[r²SCAN] SnFe₃Ge₂ in P6/mmm, no. 191: volume per atom = 16 Å³ per atom
[r²SCAN] In3AlP4 in P-4m2: volume per atom = 24 Å³ per atom